Calculated properties

a-In-Zn-O (cation ratio In:Zn = 5:1), Zn atom (bonded to 4 O; 2.70 Å from the defect) at interstitial H (charge +1; as a hydroxyl; nearest metals In at 2.7 Å, Zn at 2.7 Å, In at 2.8 Å, In at 2.9 Å and In at 3.2 Å) by r2SCAN meta-GGA (remark: such values missed their lab check; a learned potential made the glass; includes a lasting rearrangement of the glass) => nuclear quadrupole coupling constant C_Q of ⁶⁷Zn 37.5 MHz, η_Q 0.50